Simulation summary

We ran r2SCAN+SOC on a neutral Lu interstitial (Lu_i) in YLuS3 (Cmcm) (30-atom supercell, referenced to the pure elements) (remark: doubtful: it includes the strain energy of another functional's geometry) and found that its ΔEf is 2.26 eV. When the neutral Pd vacancy (V_Pd) (8-fold site) in HfTi3Pd2 (P4mm) (24-atom supercell, referenced to the pure elements) is calculated with HSE06 (remark: doubtful: it includes the strain energy of another functional's geometry), the ΔEf is 2.83 eV. We ran LDA on a neutral Ag-on-Rb antisite defect (Ag_Rb) in Rb2AgCoCl6 (Fm-3m) (40-atom supercell, referenced to the pure elements) (remark: doubtful: it includes the strain energy of another functional's geometry) and found that its ΔEf is 4.53 eV. When the neutral Zr vacancy (V_Zr) in Zr2PtGe2 (P4/mbm) (30-atom supercell, referenced to the pure elements) is calculated with r²SCAN, the ΔEf is 1.85 eV. We ran r²SCAN on the neutral Nb vacancy (V_Nb) in CoNbGe2 (P4/nmm) (32-atom supercell, referenced to the pure elements) and found that its ΔEf is 2.52 eV. When a neutral Sc-on-Zr antisite defect (Sc_Zr) in Sc4ZrCu (P4/mmm) (24-atom supercell, referenced to the pure elements) is calculated with r²SCAN, the ΔEf is 0.12 eV. When a neutral Sb-on-As antisite (site 2 of 3) in Ga8P2As3Sb3 (P3m1) (48-atom cell, from the pure elements) is calculated with r²SCAN, the ΔEf is 0.49 eV. We ran r2SCAN+SOC on a neutral Mo-on-W antisite defect (Mo_W) in WMoRu6 (P-3m1) (48-atom supercell, referenced to the pure elements) and found that its ΔEf is -0.01 eV. When the neutral Hf vacancy (V_Hf) in Hf4Zr2CN5 (C2/m) (36-atom supercell, referenced to the pure elements) is calculated with SevenNet-0 (machine-learned potential), the ΔEf is 3.05 eV. We ran vdW-DF3-opt2 on the neutral Rb vacancy (V_Rb) in RbNa2Au3Bi2 (R-3m) (32-atom supercell, referenced to the pure elements) and found that its ΔEf is 1.72 eV. We ran r²SCAN on the neutral Pt vacancy (V_Pt) in Mg3Pt2Au (P4/mmm) (54-atom supercell, referenced to the pure elements) and found that its ΔEf is 1.88 eV. We ran PBEsol on a neutral Nb vacancy in KSrNb2O6F (Immm) (44-atom cell, from the pure elements) and found that its ΔEf is 12.52 eV. When the neutral Cu vacancy (V_Cu) (next to 8 Pd) in Pd6Cu5Ge (Immm) (24-atom supercell, referenced to the pure elements) is calculated with PBEsol, the ΔEf is 0.91 eV. We ran HSE06 on a neutral Al vacancy (site 5 of 8) in Al8PAs3Sb4 (Pm) (32-atom cell, from the pure elements) (remark: doubtful: it includes the strain energy of another functional's geometry) and found that its ΔEf is 3.12 eV. When a neutral Au-on-In antisite defect (Au_In) (site 2 of 2) in Au12AgIn3 (Amm2) (32-atom supercell, referenced to the pure elements) is calculated with PET-OMat-S (machine-learned potential), the ΔEf is 0.54 eV. We ran PBEsol on a neutral Ni-on-Co antisite defect (Ni_Co) in CoNi6Sb (P4/mmm) (32-atom supercell, referenced to the pure elements) and found that its ΔEf is -0.06 eV. When a neutral Ir vacancy in SrIr2In9 (P6/mmm) (36-atom cell, from the pure elements) is calculated with r2SCAN+D3(BJ)-ATM+SOC (remark: doubtful: it includes the strain energy of another functional's geometry), the ΔEf is 1.30 eV. We ran PBEsol on the neutral O vacancy (V_O) (3-fold site) in mercurous tungstate (C2/c) (28-atom supercell, referenced to the pure elements) and found that its ΔEf is 2.94 eV. When the neutral H interstitial (H_i) in SrGe2O5 (P-1) (48-atom supercell, referenced to the pure elements) is calculated with r2SCAN+rVV10, the ΔEf is 1.78 eV. When the neutral Se vacancy (Vac_Se) (next to 2 V) in CsVSe3 (C2221) (40-atom supercell, referenced to the pure elements) is calculated with r²SCAN, the ΔEf is -0.08 eV. We ran LDA on the neutral Cd vacancy (V_Cd) (next to 4 Se) in Cd4SSe3 (Amm2) (32-atom supercell, referenced to the pure elements) (remark: doubtful: it includes the strain energy of another functional's geometry) and found that its ΔEf is 3.53 eV. When the neutral Ba vacancy (V_Ba) in Dion–Jacobson layered perovskite CsBa2Nb3O10 (32-atom supercell, referenced to the pure elements) is calculated with SCAN (remark: doubtful: it includes the strain energy of another functional's geometry), the ΔEf is 9.97 eV. We ran r²SCAN on a neutral In interstitial (In_i) in Rh3In4 (R-3m) (Rh-rich case, periodic cell with 28 atoms) and found that its ΔEf is 1.85 eV. When a neutral K-on-Rb antisite in Rb2K2OBr2 (I4/mmm) (35-atom cell, from the pure elements) is calculated with SevenNet-0 (machine-learned potential), the ΔEf is -0.01 eV. We ran PBEsol on a neutral Ge-on-P antisite defect (Ge_P) in NaGeP (P63mc) (24-atom supercell, referenced to the pure elements) (remark: doubtful) and found that its ΔEf is 1.15 eV. When the neutral K vacancy (V_K) in KMnCO3F (P-6c2) (42-atom supercell, referenced to the pure elements) is calculated with r²SCAN (remark: not the ground state), the ΔEf is 3.41 eV. We ran rMS-RPBEl on a neutral Pd-on-La antisite defect (Pd_La) in La2Pd3InSi4 (P-4m2) (30-atom supercell, referenced to the pure elements) (remark: doubtful: it includes the strain energy of another functional's geometry) and found that its ΔEf is 3.86 eV. When a neutral P interstitial (P_i) in La5PSe4 (I4/mmm) (30-atom supercell, referenced to the pure elements) is calculated with HSE06 (remark: doubtful: it includes the strain energy of another functional's geometry), the ΔEf is 1.03 eV. We ran r²SCAN on a neutral Ca vacancy in Ca3YAu4 (Im-3m) (32-atom cell, from the pure elements) and found that its ΔEf is 2.19 eV. When the neutral Ru vacancy (V_Ru) (next to 6 Ru, 7 Si and 1 Ti) in TiRu6Si5 (C2/m) (36-atom supercell, referenced to the pure elements) is calculated with r2SCAN+SOC (remark: doubtful: it includes the strain energy of another functional's geometry), the ΔEf is 2.08 eV. We ran PET-OMat-S (machine-learned potential) on a neutral Pd-on-Ir antisite in IrPdNi2Si2 (P4mm) (24-atom cell, from the pure elements) and found that its ΔEf is -0.53 eV. When the neutral Se vacancy (V_Se) (site 3 of 4) in TiPt3Se8 (P-3m1) (36-atom supercell, referenced to the pure elements) is calculated with HSE06+D3(BJ) (remark: doubtful: it includes the strain energy of another functional's geometry), the ΔEf is 2.91 eV.